Calculated properties

| crystal | space group | case | theory | density of states within about 0.4 eV of the Fermi level [states/eV per atom] |
|---|---|---|---|---|
| Ag1 Zn2 Zr1 | P4/mmm, #123 | neutral Zr_Ag defect, 32-atom cell | r2SCAN+D3(BJ)-ATM | 0.539 |